DFT results

V2W5Mo5 (space group C2/m) | r2SCAN | bulk modulus 281 GPa
Ba4MgAu3 (space group Pmm2) | r2SCAN | bulk modulus 25 GPa
CuP2S6 (space group C2/c) | r2SCAN | bulk modulus 30 GPa
ScAuGa (space group P-6m2) | r2SCAN | bulk modulus 111 GPa
Ba3In2O5F2 (space group I4/mmm) | r2SCAN | bulk modulus 98 GPa
Sm3Ga (space group Pm-3m) | r2SCAN | bulk modulus 49 GPa
Sc4RuRh2 (space group R-3m) | r2SCAN | bulk modulus 115 GPa
lithium hexafluorotantalate (space group R-3) | r2SCAN | bulk modulus 13 GPa
Y3Co7Ga2 (space group R-3m) | r2SCAN | bulk modulus 119 GPa
MgCuIn4 (space group I4/mcm) | r2SCAN | bulk modulus 55 GPa
EuB5O7F3 (space group Cmc21) | r2SCAN | bulk modulus 38 GPa
Li4Sr3Si2N6 (space group C2/m) | r2SCAN | bulk modulus 99 GPa